Computed values

Crystal, Space group, Case, Theory, Remark, Result
HfSiO4, I41/amd, "Zr migration by the interstitial mechanism, zircon-type, charge +2", HSE06, -, barrier to migration in the [0 0 1] direction 0.27 eV
BeO, -, "O migration by the vacancy mechanism, wurtzite, charge +2", HSE06, not checked against measurements, 1NN hop barrier (d = 2.68 Å) 2.24 eV
cuprite copper(I) oxide, -, "Li_i migration, singly positive", CCSD(T) embedded in RPA+, this method missed its lab check, barrier to long-range migration in 3D 0.07 eV
rutile titania, "P4_2/mnm, #136", "Ru_i migration, doubly positive", HSE06, The test that the top is a first-order saddle didn't settle, barrier to migration in the [0 0 1] direction 3.10 eV
θ-aluminum oxide, -, "V_O-mediated Cl_O diffusion, triply positive", HSE06, "r2SCAN's value in the smaller cell, where this and the later corrections are taken, differs from the larger cell's by 0.23 eV; this method missed its lab check", ΔEm ([0 1 0] direction) 2.44 eV
Al2Ge2O7, "C2/c, #15", "Al_i migration, ion charge: 3, path: the easiest", r2SCAN on a learned potential's paths, -, migration energy 0.91 eV
AlN, -, "Au migration by the interstitial mechanism, wurtzite, charge +1", HSE06, "r2SCAN's value in the smaller cell, where this and the later corrections are taken, differs from the larger cell's by 0.26 eV; this method missed its lab check", ΔEm for migration in the (0 0 1) plane 1.13 eV
MgO, Fm-3m, "Cr migration by the interstitial mechanism, rock-salt, charge +1, unpaired electrons: 5", HSE06, -, E_mig for 3D diffusion 0.37 eV
wurtzite zinc(II) oxide, "P6_3mc, #186", "Hf_i migration, net charge +4", HSE06, -, ΔEm for migration in the (0 0 1) plane 1.94 eV
zircon-type ZrSiO4, -, "Al_i migration, triply positive", RPA+ on r2SCAN's orbitals, this method missed its lab check, ΔEm ([0 0 1] direction) 0.53 eV
α-quartz silicon dioxide, "P3_221, #154", "Ag_i migration, singly positive", HSE06, -, barrier to migration in the [0 0 1] direction 0.06 eV
diamond-cubic carbon, -, "Cl_i migration, singly positive", r2SCAN, not checked against measurements, barrier to long-range migration in 3D 0.71 eV
zinc-blende boron nitride, -, "Ga_i migration, singly positive", CCSD(T) embedded in RPA+, this method missed its lab check, barrier to long-range migration in 3D 5.56 eV
zinc-blende aluminum arsenide, -, "Ta_i migration, doubly positive, unpaired electrons: 3", HSE06, "If the spin changes on the way, to 1 unpaired electrons, the barrier in r2SCAN could be as low as 2.27 eV; If the spin changes on the way, to 1 unpaired electrons, the barrier in HSE06 could be as low as 2.34 eV", barrier to long-range migration in 3D 2.54 eV
hexagonal lanthana, -, "La diffusion via vacancies, triply negative", r2SCAN, not checked against measurements, 1NN hop barrier (d = 3.77 Å) 1.83 eV
GaP, -, "S migration by the vacancy mechanism, zinc-blende, on P's site, paired with a vacancy of P, charge +2", CCSD(T) embedded in RPA+, "The guest and the vacancy have formal charges of one sign, so they may repel, and be kept together only by the definition; The program warned of gap_may_close; The region's orbitals weren't clearly set apart from the rest in both structures, so the two regions may not be alike; The program warned of embedding_orbital_count_uncertain and gap_may_close; this method missed its lab check", barrier to long-range migration in 3D 2.60 eV